First-principles data

beta-SrSi2 in I41/amd, (110) surface, 14.0 Å film | PBEsol | density of states within about 0.2 eV of the Fermi level 0.337 states/eV per atom
AuCuSn2, (10-10) film, thickness: approx. 7 Å | revPBE | density of states within about 0.2 eV of the Fermi level 0.527 states/eV per atom
aluminum in Fm-3m | PBEsol | density of states within about 0.2 eV of the Fermi level 0.384 states/eV per atom | mean Fermi velocity 14.92 10⁵ m/s
Pt2AuAg in C2/m | WC | density of states within about 0.2 eV of the Fermi level 0.486 states/eV per atom